DFT-r2SCAN predicts that a Zn atom (bonded to 4 O; 3.40 Å from the defect) at an O vacancy holding two H (charge 0; as two H on metals; the missing O was bonded to 2 In and 1 Zn; nearest metals In at 2.1 Å, In at 2.5 Å, Zn at 2.5 Å, Zn at 2.6 Å and Zn at 3.7 Å) in amorphous InGaZnO4 of low density (4.75 g/cm³) (remark: such values missed their lab check; a learned potential made the glass) has a C_Q (e²qQ/h) of ⁶⁷Zn of 14.5 MHz and a quadrupolar asymmetry parameter ηQ of 0.78.
DFT-r2SCAN gives a Zn atom (bonded to 4 O; 3.13 Å from the defect) at interstitial H (charge -1; as H on metal; nearest metals Zn at 1.7 Å, In at 2.0 Å, In at 2.6 Å, Zn at 3.0 Å and Ga at 3.1 Å) in a-In–Ga–Zn–O with cation ratio In:Ga:Zn = 5:1:6 (remark: such values missed their lab check; a learned potential made the glass; usually not the lowest form at this charge) a C_Q (e²qQ/h) of ⁶⁷Zn of 31.8 MHz and a quadrupolar asymmetry parameter ηQ of 0.63.
DFT-r2SCAN gives a Zn atom (bonded to 4 O; 3.59 Å from the defect) at interstitial H (charge +1; as a hydroxyl; nearest metals Zn at 2.5 Å, Zn at 2.5 Å, Zn at 2.6 Å, Zn at 2.7 Å and Ga at 3.2 Å) in amorphous In-Ga-Zn oxide (In:Ga:Zn = 1:1:4) (remark: such values missed their lab check; a learned potential made the glass; the sign means little, as η is near 1) a C_Q (e²qQ/h) of ⁶⁷Zn of 14.0 MHz and a quadrupolar asymmetry parameter ηQ of 0.94.
LAK on r²SCAN geometries predicts that a Zn atom (bonded to 5 O; 2.83 Å from the defect) at interstitial H (charge +1; as a hydroxyl; nearest metals In at 2.5 Å, In at 2.6 Å, Zn at 2.7 Å, In at 2.8 Å and Zn at 2.8 Å) in a-In–Ga–Zn–O with cation ratio In:Ga:Zn = 1:1:2 (remark: such values missed their lab check; a learned potential made the glass) has a C_Q (e²qQ/h) of ⁶⁷Zn of 32.1 MHz.
LAK on r²SCAN geometries gives a Zn atom (bonded to 5 O at 1.93 to 2.23 Å) in amorphous In-Ga-Zn oxide (In:Ga:Zn = 2:1:2) (defect-free, quenched sample 3) (remark: such values missed their lab check; a learned potential made the glass) a C_Q (e²qQ/h) of ⁶⁷Zn of 36.3 MHz.
DFT-r2SCAN predicts that a Zn atom (bonded to 4 O; 2.39 Å from the defect) at interstitial H (charge +1; as a hydroxyl; nearest metals Zn at 2.4 Å, Zn at 2.6 Å, Zn at 2.6 Å, Zn at 3.0 Å and Ga at 3.0 Å) in amorphous gallium-zinc oxide (1:5 Ga:Zn) (remark: such values missed their lab check; a learned potential made the glass) has a C_Q (e²qQ/h) of ⁶⁷Zn of -12.0 MHz and a quadrupolar asymmetry parameter ηQ of 0.23.
LAK on r²SCAN geometries predicts that a Zn atom (bonded to 4 O at 1.86 to 2.05 Å) in amorphous indium-zinc oxide (1:1 In:Zn) (undefected host, quenched structure no. 1) (remark: such values missed their lab check; a learned potential made the glass) has a C_Q (e²qQ/h) of ⁶⁷Zn of -18.5 MHz.
DFT-r2SCAN predicts that a Zn atom (bonded to 4 O; 2.67 Å from the defect) at interstitial H (charge -1; as a hydroxyl; nearest metals Ga at 2.2 Å, Ga at 2.4 Å, Zn at 2.4 Å, Zn at 2.6 Å and Zn at 2.7 Å) in amorphous gallium-zinc oxide (1:1 Ga:Zn) (remark: such values missed their lab check; a learned potential made the glass; metals trap two of the electrons, and in HSE06 such forms are almost never as stable as charge +1; includes a lasting rearrangement of the glass) has a C_Q (e²qQ/h) of ⁶⁷Zn of 19.3 MHz and a quadrupolar asymmetry parameter ηQ of 0.21.